| formula | case | theory | remark | result |
|---|---|---|---|---|
| the reaction MoO* → Mo* + O* on Mo(321) | - | harmonic transition-state theory on rev-vdW-DF2 | this method missed its lab check on barriers | log₁₀ of the forward rate constant kf (s⁻¹) at 200 °C 6.7; log₁₀ of the forward rate constant kf (s⁻¹) at 300 °C 7.7; log₁₀ of the forward rate constant kf (s⁻¹) at 400 °C 8.5; log10(k_rev/s⁻¹) at 300 °C, per site at unit coverages 9.1 |
| the reaction Ru(chd)(CO)3* → Ru(chd)(CO)2* + CO* on Ru(0001) precovered with 7.5 NH per nm² | 1.59 nm² cell, chd: 1,3-cyclohexadiene | harmonic transition-state theory on r²SCAN+rVV10//rev-vdW-DF2 | the same calculation in rev-vdW-DF2 missed its lab check on clean surfaces' barriers; may be too fast, as any rise to the separated fragments isn't counted | log₁₀ of the forward rate constant kf (s⁻¹) at 200 °C 12.9; log₁₀ of the forward rate constant kf (s⁻¹) at 300 °C 12.9; log₁₀ of the forward rate constant kf (s⁻¹) at 400 °C 12.8; base-10 logarithm of the reaction probability per incident gas molecule at 300 °C, if not blocked by the layer 0.0 |